Formula, Space group, System, Theory, Result
orthorhombic CsAlH2 (100), "Cmcm, No. 63", 11.9-Å-thick slab, N12-SX, conduction band minimum below the vacuum level 1.48 eV
hexagonal Zr2PbC, "P63/mmc, No. 194", -, DFT-PBEsol, density of states within about 0.2 eV of the Fermi energy 0.425 states/eV per atom
orthorhombic SrSiO3 (010), "Pna21, No. 33", 11.3-Å-thick slab, DFT-PBEsol, conduction band minimum below the vacuum level 1.56 eV
rhombohedral AgCu8 (10-11), "R-3, No. 148", 15.1-Å-thick slab, DFT-PBEsol, density of states within about 0.2 eV of the Fermi energy 0.300 states/eV per atom
Nb5Pd4As4, -, "(110)-oriented slab, ~7 Å thick", DFT-r2SCAN, work function Φ 4.14 eV
rhombohedral Co3Cu2Al2, "R3m, No. 160", -, DFT-PBEsol, net spin moment 0.60 μB/atom
hexagonal Mn3Ge, -, "copper substitutional on germanium, substitution level 1/6", DFT-PBEsol, energy of substitution 1.29 eV
cubic TiVFeCo (110), "F-43m, No. 216", 6.1-Å-thick slab, DFT-PBEsol, surface energy γ 2.38 J/m²
tetragonal TaNb2W5, "I4/mmm, No. 139", "neutral vacant tungsten site (next to 4 Nb, 2 Ta and 2 W), 32-atom host supercell", r2SCAN+SOC, density of states within about 0.4 eV of the Fermi energy 0.605 states/eV per atom
monoclinic Mo2W3Al, "Cm, No. 8", -, DFT-PBEsol, compression modulus 260 GPa
monoclinic NaTlCdTe2, "C2/m, No. 12", "bismuth substitutional on cadmium, substitution level 1/6", DFT-PBEsol, calculated width of the largest electronic gap close to E_F 0.789 eV; calculated energy gap between occupied and unoccupied states 0.000 eV
monoclinic Y6CoNiTe2, "Pm, No. 6", -, HSE12s, density of states within about 0.4 eV of the Fermi energy 0.703 states/eV per atom; mixing enthalpy with respect to P21/m Y3CoTe and P21/m Y3NiTe 5.352 meV per atom
Fe3Si4, C2/m, "(001) surface, 13.3 Å film", PBEsol+DMFT, calculated electronic band gap 0.00 eV
tetragonal Mg4Sc5Rh (101), "P4/mmm, No. 123", 9.6-Å-thick slab, r2SCAN+rVV10, work function Φ 3.51 eV
Ge2Sb4STe7, Cm, "neutral Te vacancy (site 4 of 7), 42-atom cell", DFT-HSE06, calculated energy gap between occupied and unoccupied states 0.024 eV
trigonal SrMgAu2Ga2, "P-3m1, No. 164", -, DFT-HSE06, calculated electronic band gap 0.00 eV